Computed values

clean C54-TiSi$_{2}$(001), surface Ti atom (bonded to 8 Si, and to Cl of the adsorbate; 0.1 Å above the adsorbate-free surface's top heavy atom) beside reacted Si2Cl6 (split into Cl2Si2 (on Si and Ti), 3 × Cl (on Ti) and Cl (on Si and Ti)), θ = 0.64 nm⁻²
functional: r²SCAN on r²SCAN+rVV10 geometries
remark: the thin slab distorts; the surface is metastable, as it has a lower form; other products may be lower
Ti Bader charge (ground state): 1.38 e
Bader charge of Ti with the core hole (hole charge included): 0.98 e

pristine TiN(100), surface Ti atom (bonded to 5 N, and to F of the adsorbate; 0.1 Å above the adsorbate-free surface's top heavy atom) beside reacted hexafluoroacetylacetone (enol) (split into C5H2F5O2 (on Ti) and F (on Ti)), θ = 0.86 nm⁻²
functional: r²SCAN on r²SCAN+rVV10 geometries
remark: other products may be lower
Ti Bader charge (ground state): 2.04 e
Bader charge of Ti with the core hole (hole charge included): 1.68 e

TiN(001)–amorphous Al$_{2}$O$_{3}$–TiN(001) junction, Ti atom (bonded to 5 N at 2.00 to 2.11 Å; in the electrode's outer plane) in a stack
functional: r2SCAN meta-GGA
remark: one small model of the interface; the stack has a lower, rebuilt form
Ti Bader charge (ground state): 1.87 e

RuAl (space group Pm$\bar{3}$m, No. 221), Ti substituting for Al at the (112) antiphase boundary, shift vector 1/2[11$\bar{1}$], laterally offset from the ideal fault structure
functional: r2SCAN meta-GGA
Bader charge of Ti at the site nearest the fault plane: 1.34 e
shortest interatomic distance from Ti at the site adjacent to the fault plane (closest site): 2.501 Å
titanium Bader net charge away from the fault (bulk-like site): 1.50 e
shortest interatomic distance to Ti at a site far from the fault: 2.603 Å
relaxation volume far from the fault: 2.4 Å³

Rh (space group Fm-3m), Ti on Rh's site at the coherent twin boundary on (111)
functional: r2SCAN meta-GGA
Bader charge of Ti at the site nearest the fault plane: 1.54 e
shortest interatomic distance from Ti at the site adjacent to the fault plane (closest site): 2.669 Å
titanium Bader net charge away from the fault (bulk-like site): 1.55 e
shortest interatomic distance to Ti at a site far from the fault: 2.669 Å
relaxation volume far from the fault: 1.0 Å³

TiO$_{2}$(001) (anatase, hydroxylated, terminal OH at 4.7 nm⁻²), Ti atom (in Cl2HOTi; bonded to O and 2 Cl, and to 2 O of the surface) of the adsorbed product of the step O-TiCl3* + H2O → O-TiCl2(OH)* + HCl (earlier: TiCl4 binds at O-H and loses Cl as HCl), θ = 0.78 nm⁻²
functional: r²SCAN on r²SCAN+rVV10 geometries
remark: the real surface's full reconstruction is left out; the product may have lower forms; less sure, as electrons probably drifted into a level that the hole pulls down
Bader charge of Ti with the core hole (hole charge included): 1.96 e
increase in the adsorbate's Bader electron population with the core hole (an overestimate of the charge transfer): 0.58

MoN (space group Pnma), Ti migration by the vacancy mechanism, on Mo's site, paired with a vacancy of Mo, axes b < c < a
functional: r2SCAN meta-GGA
q$_{Bader}$(Ti) at the transition state: 1.78 e
Ti magnetic moment at the saddle point: 0.02 μ_B
relaxation volume at the saddle point: -2.5 Å³
nearest titanium-nitrogen distance at the transition state: 1.99 Å

monoclinic HfO$_{2}$, Ti$_{\mathrm{i}}$, charge +4, atom: Ti with 5 O at 1.83 to 1.97 Å and 2 Hf at 2.62 to 2.83 Å, part of the defect
functional: r2SCAN meta-GGA
net Bader charge on Ti in the ground state: 2.13 e

clean W(110), Ti atom (in C8H23N4Ti; bonded to H and 4 N) of reacted Ti(NMe2)4 (split into C8H23N4Ti (on W) and H (on W)), θ = 0.88 nm⁻²
functional: r²SCAN on r²SCAN+rVV10 geometries
remark: other products may be lower
Ti Bader charge (ground state): 1.91 e
Bader charge of Ti with the core hole (hole charge included): 1.53 e
increase in the adsorbate's Bader electron population with the core hole (an overestimate of the charge transfer): 1.08

isolated Ti atom on defective free-standing ML 1H-WSe$_{2}$ (one V_Se, upper Se sublayer), as adsorbed, incident from above
functional: r²SCAN+rVV10
Bader effective charge of Ti, positive for electron loss: 1.12 e
atomic moment of titanium by Hirshfeld analysis: 0.00 μ_B
total magnetisation: 0 μ_B
shortest titanium–tungsten distance: 2.61 Å

GaP (space group F$\bar{4}$3m, No. 216), Ti solute atom at an Ga lattice site, coherent TB on (111),, rotation-type twin, total supercell charge +1
functional: r²SCAN (VASP)
Bader charge of Ti at the site nearest the fault plane: 1.6 e
d$_{min}$(Ti–P) at the site closest to the fault plane: 2.386 Å
distance of the Ti atom from its nominal position when occupying the site nearest the fault plane: 0.01 Å
titanium Bader net charge away from the fault (bulk-like site): 1.6 e
shortest nearest-neighbour distance d(Ti–P) at a site remote from the fault: 2.393 Å
distance of the Ti atom from its ideal site in the bulk-like region far from the fault: 0.01 Å

a-Al$_{2}$O$_{3}$ (7.2 OH/nm²), Ti atom (bonded to 4 Cl, and to 2 O of the surface) of intact adsorbed TiCl4, θ = 0.90 nm⁻²
functional: r²SCAN on r²SCAN+rVV10 geometries
remark: one small patch, and a learned potential made the glass; the surface is metastable, as it has a lower form
Ti Bader charge (ground state): 2.11 e

lone titanium (Ti) atom on free-standing pristine monolayer h-BN, lattice stretched 4% in both in-plane directions, adatom at its binding site
functional: r²SCAN+rVV10
Bader effective charge of Ti, positive for electron loss: 0.44 e
atomic moment of titanium by Hirshfeld analysis: 3.15 μ_B
total magnetisation: 4 μ_B
shortest titanium–nitrogen distance: 2.47 Å
shortest titanium–boron distance: 2.48 Å

RhAl (space group Pm$\bar{3}$m, No. 221), Ti substituting for Al at the (110) antiphase boundary, shift vector 1/2[1$\bar{1}$1], laterally offset from the ideal fault structure
functional: r2SCAN meta-GGA
Bader charge of Ti at the site nearest the fault plane: 1.51 e
shortest interatomic distance from Ti at the site adjacent to the fault plane (closest site): 2.516 Å
titanium Bader net charge away from the fault (bulk-like site): 1.54 e
shortest interatomic distance to Ti at a site far from the fault: 2.591 Å
relaxation volume far from the fault: 3.3 Å³

isolated Ti atom on unsupported graphene with a carbon divacancy, adatom at its binding site
functional: r²SCAN+rVV10
Bader effective charge of Ti, positive for electron loss: 1.76 e
atomic moment of titanium by Hirshfeld analysis: 0.00 μ_B
total magnetisation: 0 μ_B
shortest titanium–carbon distance: 2.06 Å

1H-MoS$_{2}$ monolayer, free-standing, with two side-by-side S vacancies in the upper S plane and one Ti atom, adatom site after deposition from below
functional: r²SCAN+rVV10
Bader effective charge of Ti, positive for electron loss: 1.32 e
atomic moment of titanium by Hirshfeld analysis: 1.77 μ_B
total magnetisation: 2 μ_B
shortest titanium–sulfur distance: 2.37 Å
shortest titanium–molybdenum distance: 3.03 Å

Ir (space group Fm-3m), Ti on Ir's site, 108-site supercell
functional: r2SCAN meta-GGA
QTAIM atomic charge q(Ti): 1.58 e
closest Ti-Ir contact: 2.71 Å
off-center displacement of Ti: 0.00 Å
coordination number of Ti: 12
defect relaxation volume: 0.2 Å³
hydrostatic component of the elastic dipole, Tr(P)/3: 0.6 eV

Ti (single atom) / free-standing pristine hexagonal SiO$_{2}$ bilayer, adatom at its binding site
functional: r²SCAN+rVV10
Bader effective charge of Ti, positive for electron loss: 0.15 e
atomic moment of titanium by Hirshfeld analysis: 3.67 μ_B
total magnetisation: 4 μ_B
shortest titanium–oxygen distance: 2.45 Å

Ti atom occupying an Ta site in amorphous Ta$_{36}$Si$_{14}$N$_{50}$, mean across local environments, one per site
functional: r2SCAN meta-GGA
remark: a learned potential made the glass
Bader effective charge of Ti, positive for electron loss: 1.76 e
volume of the Bader basin of Ti: 8.3 Å³
magnetic moment of Ti: 0.0 μ_B
distance from Ti to its nearest neighbor: 1.97 Å

(001)-oriented monoclinic HfO$_{2}$ between (001)-oriented Ti$_{3}$AlC electrodes, Ti atom (bonded to 2 O at 2.11 to 2.48 Å and 3 Al at 2.75 to 3.00 Å; bonded to the added O; in the electrode's outer plane) at O on C's site (2.1 Å into the electrode from the electrode's outer plane) in a stack
functional: r2SCAN meta-GGA
remark: one small model of the interface; the stack's own moments are left out
Ti Bader charge (ground state): 0.92 e

NiAl (space group Pm-3m), Ti on Ni's site
functional: r2SCAN meta-GGA
QTAIM atomic charge q(Ti): 0.79 e
local magnetic moment on Ti: 1.05 μ_B
defect relaxation volume: 9.6 Å³
closest Ti-Al contact: 2.59 Å
closest Ti-Ni contact: 2.84 Å

TiN(001)/a-ZrO$_{2}$/TiN(001) MIM structure with 5.2 added oxygen atoms per nm², Ti atom (bonded to 1 O at 1.83 Å and 5 N at 2.12 to 2.33 Å; in the electrode's outer plane) in a stack
functional: r2SCAN meta-GGA
remark: one small model of the interface
Ti Bader charge (ground state): 2.07 e

amorphous SiO2 between TiN(001) electrodes with 1.7 more O per nm², Ti atom (bonded to 5 N at 2.02 to 2.12 Å; 2.2 Å into the electrode from the electrode's outer plane) in a stack
functional: r2SCAN meta-GGA
remark: one small model of the interface
Ti Bader charge (ground state): 1.73 e

Ru (space group P6$_{3}$/mmc, No. 194), vacancy-assisted Ti migration, substitutional on the Ru site, paired with V_Ru
functional: r2SCAN meta-GGA
QTAIM charge of Ti in the ground-state configuration: 1.45 e
magnetic moment of the titanium atom in the minimum-energy configuration: 0.0 μ_B
relaxation volume in the lowest-energy state: -2.3 Å³
shortest Ti–Ru interatomic distance in the most stable configuration: 2.61 Å

Au (space group Fm$\bar{3}$m, No. 225), Ti replacing Au at the peak of the γ-surface path for a 1/6[11$\bar{2}$] displacement on (111)
functional: r2SCAN meta-GGA
Bader charge of Ti at the site nearest the fault plane: 1.60 e
shortest interatomic distance from Ti at the site adjacent to the fault plane (closest site): 2.798 Å
titanium Bader net charge away from the fault (bulk-like site): 1.60 e
shortest interatomic distance to Ti at a site far from the fault: 2.869 Å
relaxation volume far from the fault: -1.4 Å³

bare a-InGaZnO$_{4}$, Ti atom (bonded to 4 Cl, and to 2 O of the surface) of intact adsorbed TiCl4, θ = 0.86 nm⁻²
functional: r²SCAN on r²SCAN+rVV10 geometries
remark: one small patch, and a learned potential made the glass; less sure, as electrons probably drifted into a level that the hole pulls down
Bader charge of Ti with the core hole (hole charge included): 1.87 e
increase in the adsorbate's Bader electron population with the core hole (an overestimate of the charge transfer): 0.60